According to RPBE, WRh in P4/mmm has an electronic density of states near the Fermi level (within about 0.2 eV) of 0.497 states/eV per atom, an avg. Fermi velocity vF of 7.197 10⁵ m/s, a G_VRH of 149.7 GPa, a Hill-averaged Young's modulus of 382.6 GPa, an elastic stiffness c11 of 578.3 GPa and an elastic stiffness c12 of 94.66 GPa.
At the DFT-r2SCAN level, MgZn7S6Se2 in P3m1 (+1.5% biaxial strain in the (0001) plane) shows a lattice strain Δd/d0 of the (0001) planes of -0.931 %.